compound & symmetry & case & functional & remark & mean transverse strain [%] \\
\hline
stannite SnFeCu$_2$S$_4$ & - & +1.5% [110] uniaxial strain & DFT (PBE) & - & -0.482 \\
FeZnSe$_2$ & P-4m2, No. 115 & -1% [001] uniaxial strain & rev-vdW-DF2 & - & 0.202 \\
Al$_3$Ir & R-3m, No. 166 & -1.6% [1-100] uniaxial strain & r2SCAN meta-GGA & - & 0.334 \\
W$_3$TaSe$_5$Te$_3$ & Pm, No. 6 & +1.5% [100] uniaxial strain & PBE+D3(BJ) & doubtful: the cell may not be fully relaxed & -0.319 \\
PbSnSeTe & P4/mmm & -1% uniaxial strain along [110] & DFT (PBEsol) & - & 0.041 \\
Co$_7$Mo$_3$W$_3$ & R3m, No. 160 & +2% [0001] uniaxial strain & DFT (PBEsol) & - & -0.459 \\
MoZrN$_2$ & P-3m1, No. 164 & -2% [1-100] uniaxial strain & DFT (PBE) & - & 0.478 \\
hexagonal La$_2$O$_2$S & P-3m1, No. 164 & +2.4% [0001] uniaxial strain & DFT (PBEsol) & - & -0.653 \\
HfZrGe2O8 & I-4 & -3% uniaxial strain along [001] & DFT (PBEsol) & - & 0.746 \\
Zn$_2$SnMgO$_4$ & P-42m, No. 111 & +0.8% [001] uniaxial strain & DFT (PBE) & - & -0.311 \\
PbCdCa & P-62m, No. 189 & +2% [1-100] uniaxial strain & DFT (PBEsol) & - & -0.585 \\
C40 VSi$_2$ & - & -1.5% [11-20] uniaxial strain & DFT (PBE) & - & 0.212 \\